DFT results

Task: estimate the r2SCAN+D3(BJ)-ATM result for ScVO3 (R3c).
Answer: formation energy -3.25 eV/atom

Q: What does DFT-PBEsol give for In4GaP4As (Imm2)?
A: The formation energy is -0.23 eV/atom.

Task: estimate the DFT-HSE06 result for HfNbAsP (P63mc) (remark: doubtful: it includes the strain energy of another functional's geometry).
Answer: formation energy -1.08 eV/atom

Q: What does rSCAN give for Tl2AsF5 (I4mm)?
A: The formation energy is -2.05 eV/atom.